Q: What does r²SCAN give for Mn2RuSi in I-4m2?
A: The magnetic moment is 0.00 μB per atom.

Task: estimate the r²SCAN result for Mn$_{3}$Ni in Pmm2.
Answer: formation energy per atom -0.12 eV/atom

Task: estimate the r²SCAN result for the (012) surface of CrZr15O32 in P1 (remark: may be polar).
Answer: surface energy 1.24 J/m^2

Q: What does r2SCAN+rVV10 give for the (211) surface of Ca5Pt3 in I4/mcm (remark: perhaps lowered by a distortion)?
A: The surface energy is 0.88 J/m^2.

Task: estimate the r²SCAN result for the Sc$_{2}$Co$_{5}$B$_{4}$(100) surface in Pbam (remark: on (100), next to B and Co).
Answer: r2SCAN dissociative adsorption energy of H$_{2}$ (adjacent fragments) -0.86 eV

Task: estimate the r2SCAN with independent particles and HSE06's gap, at long wavelengths result for CdBeS$_{2}$ in Pna2$_{1}$ (gap: HSE06, wavelength: 589, thickness: 500).
Answer: static refractive index in the independent-particle approximation 2.29 and independent-particle birefringence Δn in the long-wavelength limit 0.049

Q: What does HSE06 give for AgMg$_{2}$InS$_{4}$ in Cm (remark: or more)?
A: The maximum effective mass of holes over all directions with the HSE06 hybrid functional is 50 m_e.

In the lab, Fe2SiO4 (Pnma) shows an ordered moment of 3.83 μB (fayalite, for Fe, 35 K, M2 site, neutron diffraction).
Q: What does r2SCAN+rVV10 give for α-Fe$_{2}$SiO$_{4}$?
A: The maximum on-site magnetic moment is 3.41 μ_B, the spontaneous magnetization is 0.00 T and the E(lowest non-FM order) − E(FM) is -25 meV per magnetic atom.